{"formula": "Sn4ZnTc", "sg": "No. 140", "xc": "r2SCAN", "shear modulus G [GPa]": 52, "Young's modulus E [GPa]": 132}